First-principles data

An O atom (neighbours Ga at 1.84 Å (which has 3 O), Ga at 1.88 Å (4 O), Zn at 2.01 Å (3 O); 2.56 Å from the defect) at an O vacancy holding one H (charge 0; as H on metal; the missing O was bonded to 2 Ga and 2 Zn; nearest metals Zn at 1.8 Å, Ga at 2.1 Å, Zn at 2.6 Å, Ga at 2.8 Å and Zn at 3.1 Å) in amorphous Ga-Zn oxide (Ga:Zn = 1:1) was studied in DFT-r2SCAN (remark: a learned potential made the glass; it may ionize in a larger cell; this form is never the stable one in HSE06), where its integrated s spin density within the atom's PAW sphere equals 0.008 electrons and its p-electron spin moment of the atom within its PAW sphere equals 0.040 electrons.
Within r2SCAN-D4//ωB97X-D3(BJ), the gas-phase reaction B(CH3)(OCH3)2 + CH3OH → B(OCH3)3 + CH4 (remark: the same calculation in ωB97M-V missed its lab check on activation energies) is found to have a singlet TS enthalpy relative to isolated reactants (T = 298 K) of 121.4 kJ mol⁻¹.
a short-circuited TiN(111)/Hf0.5Zr0.5O2(001)/TiN(111) capacitor with a polar Pca2_1 film and Ti-terminated electrodes (8 cation planes thick, ordered alloy, rock-salt TiN strained to fit the film, abrupt single-domain model, polarization counted from cubic fluorite, with V in place of all the outermost cations and 1/2 O added for each outermost cation at its top interface, polarized toward the top interface) was studied in r2SCAN+rVV10 (remark: not checked against measurements), where its zero-field P_z of the mid-film structure (cubic fluorite reference) equals 62.6 μC/cm2, its mid-film ε_⊥ (vs. bulk clamped to the film's in-plane lattice) equals -0.3 % and its mean cation–anion relative polar displacement along the plane normal in the bulk equals 0.29 Å.
Within DFT-r2SCAN, the 24 In atoms in a-In-Ga-O (cation ratio In:Ga = 1:2) (melt-quench model no. 4, without defects) (remark: not checked against measurements; a learned potential made the glass) is found to have a site-to-site standard deviation of the initial-state indium 1s core-level shift of 0.26 eV, a most negative In 1s core-level binding-energy shift from the average (initial-state approximation) of -0.58 eV and a max. initial-state In 1s BE shift (vs. the mean of these In atoms) of 0.53 eV.
Within DFT-r2SCAN, an H atom (neighbours In at 1.78 Å (which has 5 O), Zn at 1.86 Å (4 O); nearest O at 2.67 and 2.82 Å) at an O vacancy holding one H (charge -1; as H on metal; the missing O was bonded to 1 In, 1 Ga and 1 Zn; nearest metals Zn at 1.7 Å, In at 2.0 Å, Ga at 2.6 Å, Ga at 3.4 Å and Ga at 3.6 Å) in melt-quenched amorphous InGaZnO4 (quench rate 3 K/ps) (remark: such values missed their lab check, which had only other elements; a learned potential made the glass; metals trap two of the electrons, and in HSE06 such forms are almost never as stable as charge +1) is found to have a ²H quadrupole coupling constant C_Q of 0.062 MHz and an electric field gradient asymmetry parameter of 0.19.
The reaction 1/2 Br2(g) → Br(surface) on initially clean Mo(211) after adsorption of 16.5 Br atoms per nm² (0.97 nm^2 surface supercell) was studied in RPBE//r2SCAN+rVV10 (remark: r2SCAN+rVV10 missed its lab check; a rebuilt layer, which a real surface needn't reach; r2SCAN+rVV10's magnetism here may be an artefact), where its mean energy of reaction for building up this coverage from zero equals -1.04 eV and its mean reaction energy between 12.4 nm⁻² and this coverage equals 0.06 eV.
Within HSE06 on r2SCAN geometries, a Zn atom (bonded to 4 O; 3.76 Å from the defect) at an O vacancy holding one H (charge +1; as H on metal; the missing O was bonded to 3 Ga; nearest metals Ga at 1.8 Å, Ga at 1.9 Å, Ga at 2.9 Å, Ga at 3.5 Å and Zn at 3.5 Å) in a-Ga-Zn-O (cation ratio Ga:Zn = 2:1) (remark: such values missed their lab check; a learned potential made the glass) is found to have a ⁶⁷Zn quadrupolar coupling constant C_Q of -32.0 MHz.
Within DFT-HSE06, F on C's site next to Si on C's site in 4H-SiC in P63mc (4H polytype, charge 0, spin 1/2, on the quasi-cubic site of C and the quasi-cubic site of C, about C1 symmetry, nucleus: Si with 3 C at 1.86 to 1.88 Å, with the most spin) (remark: the isotropic part lacks core polarization) is found to have a smallest-magnitude principal value of the ²⁹Si hyperfine tensor of -361 MHz, an intermediate-magnitude principal value of the ²⁹Si hyperfine tensor of -365 MHz and a largest-magnitude principal component of A(²⁹Si) of -530 MHz.
Within PBEsol on HSE06 geometries, substitutional cobalt in C in Fd-3m, No. 227 (charge -2, spin 3/2, about Td symmetry, nucleus: C with 3 C at 1.49 Å and 1 Co at 1.78 Å, 1.78 Å from the atom with the most spin, mean of 4 alike) is found to have a ¹³C Fermi contact term a of -2.68 MHz, a dipolar part of the ¹³C hyperfine interaction, (A∥ − A_iso)/2 of 6.86 MHz and a Voronoi atomic spin population ρ of 0.164 electrons.
the reaction TiCpCl3* + SiI3* → TiCpCl2* + SiClI3* on Si/Ti-terminated Ti5Si3(0001) was studied in harmonic transition-state theory on RPBE//rev-vdW-DF2 (remark: the program warned about an electronic state; the path may rise further; a much lower path may exist; only an estimate, as no saddle converged; further bonds break past the saddle), where its log10(k_f/s⁻¹) at 200 °C, per site at unit coverages equals -7.1, its log10(k_f/s⁻¹) at 300 °C, per site at unit coverages equals -3.7 and its log10(k_f/s⁻¹) at 400 °C, per site at unit coverages equals -1.2.
Within DFT-HSE06, an As atom (bonded to 1 H at 1.53 Å, 1 Al at 2.47 Å and 2 Ga at 2.47 Å; bonded to the added H; 4.7 Å into the Al0.25Ga0.75As from the interface) at interstitial H (charge +1; 5.6 Å into the Al0.25Ga0.75As from the interface) in a stack of epitaxial Al0.25Ga0.75As constrained to the in-plane lattice of its GaAs(001) substrate (remark: one small model of the interface; the alloy is an ordered stand-in) is found to have a ground-state As partial charge from intrinsic atomic orbitals of 0.05 e.
Within DFT-HSE06, Ru on Ga's site in GaAl3P4 in P-43m (an ordered alloy) (remark: less sure for a partly filled d or f shell) is found to have a (0/+) CTL above the VBM of 1.01 eV, a (0/+) CTL below the CBM of 1.29 eV, a (−/0) CTL above the VBM of 1.71 eV and a (−/0) CTL below the CBM of 0.60 eV.
The band of the Si-Cl stretch of Cl bonded to Ir and Si (mixed with the symmetric Ir-Si stretch of SiH bonded to Cl and two Ir; the higher in wavenumber of 2 such; one mode per cell) at the reacting site before the step SiH2Cl* → SiH2* + Cl* (earlier: SiH2Cl2 dissociates at its bond to Cl) on pristine Ir(111) slab (supercell cross-section 1.0 nm²) was studied in rev-vdW-DF2 (remark: not checked against measurements; one H had left the Si atom beforehand, which the equation doesn't show), where its IR intensity per cell with the field normal to the surface equals 14 km/mol.
Si diffusion along the Σ9 (114)[1-10] symmetric tilt grain boundary in bcc W was studied in DFT-PBEsol (remark: the same calculation in r2SCAN missed its lab check), where its Q ∥ [1-10] (incl. any defect formation) equals 2.07 eV.
Strontium substituting for aluminum in Ga3AlP4 in P-43m, No. 215 (chemically ordered alloy) was studied in DFT-HSE06 (remark: not checked against measurements), where its minimum stable charge q_min equals -1 e.
Within ωB97X-D3(BJ), the reactant complex of the gas-phase protolysis AlF3 + PH3 → Al(PH2)F2 + HF (singlet) is found to have an entropy relative to the separated reactants at 298 K and 1 bar of -133.1 J/(mol K) and an overall charge on the first reactant's atoms by Hirshfeld (stockholder) partitioning of -0.37 e.